compound; symmetry; method; remark; magnetic moment [μB per atom]
rhombohedral Fe₂Co₂Ge; R3̄m; r2SCAN meta-GGA; -; 1.7
monoclinic PtGaTaTe₅; C2/m; r²SCAN+rVV10; the magnetic order is undecided; 0.0
SmBiMoO5; P4/mmm; r²SCAN+rVV10; 4f moments left out; 0.0
tetragonal Ba₄Mn₂TaSbO₁₁F; I4₁md; r2SCAN meta-GGA; -; 0.0
tetragonal Sc₂Ni; I4/mmm; r2SCAN meta-GGA; -; 0.0
rhombohedral Zn₂Ni₂O₃(O₂); R3̄m; r²SCAN+U; -; 0.0
monoclinic Sc₂Ta₂N; C2/m; r2SCAN meta-GGA; the magnetic order is undecided; 0.0
tetragonal LiMg₂Ti₄VN₈; P4̄m2; DFT (PBEsol); the magnetic order is undecided; 0.0
Na2Ba2GaGe2; C2/m; r2SCAN meta-GGA; -; 0.0
orthorhombic BiGa₂O₅; Pnnm; r²SCAN+rVV10; -; 0.0
rhombohedral PtInS₄; R3̄m; r²SCAN+rVV10; -; 0.0
Al2RuO5; Pnna; r2SCAN meta-GGA; -; 0.0
In2Ti4N5; R-3m; r2SCAN meta-GGA; -; 0.0
tetragonal Cu₄WO₅; I4̄; r2SCAN meta-GGA; -; 0.0
rhombohedral Cs₃K₇BaSb₄; R3m; r2SCAN meta-GGA; -; 0.0
Ta2Au2Ge; P4/mbm; r2SCAN meta-GGA; the magnetic order is undecided; 0.0
tetragonal CuGe₂Sb₂; P4/mmm; r²SCAN+rVV10; -; 0.0
monoclinic Co₂Ni₄B; P2₁/c; r2SCAN meta-GGA; the magnetic order is undecided; 0.6
orthorhombic Cu₅Si₂; Pmmn; r2SCAN meta-GGA; -; 0.0
monoclinic Sr₂CdO₂I₂; P2₁/c; r²SCAN+rVV10; -; 0.0
monoclinic AlHf₃N₅; C2/m; r2SCAN meta-GGA; -; 0.0
rhombohedral Sm₂O₃; R3̄c; r²SCANh; 4f moments left out; 0.0
tetragonal SrCuIn₅; P4bm; r2SCAN meta-GGA; -; 0.0
tetragonal Zn₃Sc₂N₄; P4/mmm; r2SCAN meta-GGA; -; 0.0